DFT results

Cd impurity at the (10$\bar{1}$1) symmetric tilt boundary with [1$\bar{2}$10] tilt axis in hexagonal close-packed Ti, substitutional at the most compressed Ti site, one solute per 0.78 nm² | r2SCAN (remark: this method missed its lab check) | energy change on moving the solute from a substitutional site in bulk Ti to the segregation site 0.06 eV